{"formula": "La₂AlSi₂", "sg": "P4/mbm, No. 127", "xc": "r2SCAN", "avg. Im ε_inter for λ from 800 to 2500 nm": 24}
{"formula": "DyPtIn", "sg": "P-62m", "xc": "r2SCAN", "avg. Im ε_inter for λ from 800 to 2500 nm": 23}
{"formula": "NbSe2S", "sg": "P21/m", "xc": "r²SCAN+rVV10", "avg. Im ε_inter for λ from 800 to 2500 nm": 8.8}
{"formula": "PtAg8Au2", "sg": "Immm", "xc": "r2SCAN", "avg. Im ε_inter for λ from 800 to 2500 nm": 34}